Simulation summary

Compound	Space group	System	Theory	Remark	Result
GaTe	Cmc2$_{1}$	-	r2SCAN+D4	-	net moment 0.00 μB per atom
ZnAlON	P4$_{1}$	-	r2SCAN meta-GGA	-	shear modulus 65 GPa; Young's modulus 170 GPa
ZrTa$_{8}$Ni$_{18}$	I4/mmm	-	r2SCAN meta-GGA	-	spin polarisation of the current, negative for the minority spin 0.00 %; lowest plasma frequency of any direction 3.53 eV; highest plasma frequency of any direction 3.87 eV; resistivity times mean free path 15.7 10⁻¹⁶ Ω m²; resistivity times mean free path, along the best axis 14.8 10⁻¹⁶ Ω m²; resistivity times mean free path, along the worst axis 17.7 10⁻¹⁶ Ω m²
Zr$_{2}$Ti$_{3}$N$_{6}$	C2/m	(100)-oriented surface	r2SCAN meta-GGA	-	work function 3.24 eV
(H$_{3}$O)Cd(HCl)BrClF	C2/m	(001)-oriented surface	HSE06, as a correction to r2SCAN+rVV10	-	ionisation energy by HSE06 9.15 eV; electron affinity by HSE06 at the most stable face 5.09 eV
Ti$_{3}$Cr$_{2}$Tc$_{2}$	R$\bar{3}$m	(02$\bar{2}$1)-oriented surface	r2SCAN meta-GGA	-	surface energy 2.56 J/m²
Bi$_{2}$HgO$_{2}$SeS	Pmm2	-	r2SCAN meta-GGA	-	calculated band gap 0.51 eV
GdCuHg$_{30}$Se$_{8}$S$_{24}$	Cm	-	r2SCAN+rVV10	-	bulk modulus 55 GPa
BaLaHf$_{2}$N$_{4}$	P4/nmm	-	r2SCAN meta-GGA	-	energy of formation -1.61 eV per atom
Cs$_{2}$ZnSnSe$_{4}$	P2/c	-	r2SCAN+rVV10	-	shear modulus 7 GPa; Young's modulus 18 GPa
GaSnF$_{7}$	P2$_{1}$	-	G0W0 from r2SCAN	-	calculated band gap by G0W0 7.55 eV
ScIrTe$_{4}$	P2/m	-	r2SCAN+D4	-	bulk modulus 36 GPa
Li$_{2}$Sr$_{3}$Al$_{2}$ON$_{4}$	P2$_{1}$/c	-	r2SCAN meta-GGA	-	net moment 0.00 μB per atom
CsPaO$_{3}$	C2/m	-	r2SCAN meta-GGA	-	volume 22.0 Å³ per atom
RhTl	P6/mmm	-	r2SCAN+rVV10	-	largest atomic moment 0.33 μB; magnetisation 0.00 T; size of the spin polarisation at Fermi level 0.00 %; lead of parallel spins over the best other order -7 meV per magnetic atom
Pb2Si15O32	P1	-	r2SCAN meta-GGA	-	energy of formation -2.85 eV per atom
Lu2NiSi6	Cmmm	-	r2SCAN meta-GGA	-	density 6.44 g/cm³; energy above competing phases 93 meV/atom; cohesive energy 5.06 eV/atom; states at Fermi level 0.27 per eV per atom
Tl2HoInS4	R-3m	(0001) surface, against: TiO2	r2SCAN+rVV10	4f levels left out	semilocal ionisation energy 3.98 eV; semilocal electron affinity 2.67 eV
Sc$_{2}$NCl$_{2}$	R$\bar{3}$m	-	r2SCAN+rVV10	-	energy of formation -2.22 eV per atom
KRu11O44(IO3)	P1	-	optB86b-vdW	-	density 3.54 g/cm³
Be5Sb2Te4	C2221	(150) surface	r2SCAN+rVV10	-	surface energy 0.54 J/m²
half-Heusler MgCuSb	F$\bar{4}$3m	(100)-oriented surface	r2SCAN meta-GGA	-	work function 4.00 eV
Lu$_{2}$SCl$_{4}$	P$\bar{1}$	-	r2SCAN meta-GGA	-	shear modulus 7 GPa; Young's modulus 18 GPa
Ac$_{5}$Sb$_{4}$F$_{3}$	C2	-	r2SCAN+rVV10	-	volume 30.7 Å³ per atom